Calculated properties

According to r2SCAN meta-GGA, Mg3Cu2O4Cl2 (I4/mmm) (at 12 GPa) has a ΔV/V0 of -15.88 %.